compound  symmetry  case  functional  d_NN(Sn), bulk, q = 0 [Å]  Löwdin charge of Sn in the bulk, charge state 0 [e]  relaxation volume Ω_rel in the bulk for charge state 0 [Å^3]
cubic Si  Fd-3m  Sn_Si at the 60° perfect dislocation, Burgers vector 1/2⟨110⟩, line along ⟨110⟩, glide plane (111), core structure: glide set, with a 5/7 ring and its core atoms paired along the line, one defect per 15.4 Å of line  r2SCAN meta-GGA  2.53  0.17  11.8